Calculated properties

amorphous InGaZnO_x (In/Ga/Zn molar ratio 1/2/1), 99 O atoms, defect-free, quenched sample 5 by r2SCAN meta-GGA (remark: not checked against measurements; a learned potential made the glass) -> mean initial-state O 1s binding-energy shift (of the 4 bonded to 2 In, 1 Ga and 1 Zn, relative to the mean of all) -0.27 eV, mean initial-state O 1s binding-energy shift (of the 3 bonded to 2 In and 1 Zn, relative to the mean of all) -0.59 eV, mean initial-state O 1s binding-energy shift (of the 19 bonded to 1 In and 2 Ga, relative to the mean of all) 0.15 eV, mean initial-state O 1s binding-energy shift (of the 5 bonded to 1 In, 2 Ga and 1 Zn, relative to the mean of all) 0.19 eV, mean initial-state O 1s binding-energy shift (of the 14 bonded to 1 In, 1 Ga and 1 Zn, relative to the mean of all) -0.24 eV, mean initial-state O 1s binding-energy shift (of the 7 bonded to 1 In, 1 Ga and 2 Zn, relative to the mean of all) 0.00 eV
hydroxylated m-HfO2(-111) with 2.3 terminal and 2.3 bridging OH groups per nm², band of the Hf-O stretch of OH bonded to two Hf (the lower in wavenumber of 2 such; one mode per cell) at the reacting site after the step O-H* + HfBr4 → O-HfBr3* + HBr, 1.3 nm² cell by r2SCAN+rVV10 (remark: not checked against measurements; the product may have lower forms; less sure, as it couples to atoms that were held) -> infrared intensity (per cell, field normal to the surface) 6.0 km/mol
baddeleyite (ZrO2), vacancy–Nb defect pair (Va_O–Nb_Zr), charge -2, spin 1/2, on the O site with 4 Zr at a mean 2.21 Å, about C1 symmetry, nucleus: Zr with 6 O at 2.08 to 2.26 Å, 3.2 Å from the atom with the most spin by PBEsol on HSE06 geometries (remark: not checked against measurements) -> quadrupole coupling eQVzz/h of ⁹¹Zr -29.4 MHz
V_O near the a-ZrO2/a-Al2O3 interface, 1.9 Å into the amorphous Al2O3 from interface 1, at a site bonded to 3 Al by HSE06 hybrid DFT (remark: one site in one model) -> net spin moment (charge state 0) 0.00 μB, shortest distance across the vacancy, Al-Al (charge state 0) 2.50 Å
O-site F dopant in amorphous InGaZnO (In/Ga/Zn = 2/1/1), at an O site originally bonded to Ga at 1.84 Å, Zn at 1.86 Å, In at 2.14 Å by HISS (remark: a learned potential made the glass; not checked against measurements; one site in one model; one of its charges may have a lower form; includes a lasting rearrangement of the glass; in a larger cell the conduction band may take its electrons) -> transition level below conduction band (+1/-1) -0.77 eV
amorphous InGaZnO_x (In/Ga/Zn molar ratio 5/1/3), Zn atom (bonded to 4 O; 2.87 Å from the defect) at an O vacancy (charge 0; the missing O was bonded to 2 In and 2 Zn; nearest metals Zn at 1.5 Å, In at 1.9 Å, In at 2.0 Å, Zn at 2.9 Å and Zn at 3.5 Å) by LAK on r2SCAN geometries (remark: such values missed their lab check; a learned potential made the glass; the structure isn't a minimum in HSE06) -> quadrupole coupling C_Q of ⁶⁷Zn 22.0 MHz
diffusion of the interstitial C along the Σ11 (113)[1-10] symmetric tilt grain boundary in fluorite CoSi2 by DFT (PBEsol) (remark: not checked against measurements; the defect's lowest form includes an antisite, and might come apart; some host atoms leave their sites in the lowest form) -> segregation energy from the same defect in bulk CoSi2 (negative if bound) -0.69 eV
shorted HfO2-based FeCAP (Pca21 phase, (001) orientation) with CoSi2(001) electrodes terminated by cobalt, 8 cation planes thick, fluorite-type CoSi2 strained to fit the film, abrupt single-domain model, polarization counted from cubic fluorite, polarized from bottom to top, with one O moved from the film's outermost layer into the electrode at the bottom interface, one per 52 Å², neutral cell, planes counted from the interface that the polarization points away from by r2SCAN+rVV10 (remark: not checked against measurements; the electrode is strained by up to 5.6%) -> mean cation Bader charge in cation plane 7 2.66 e, mean cation Bader charge in cation plane 8 2.40 e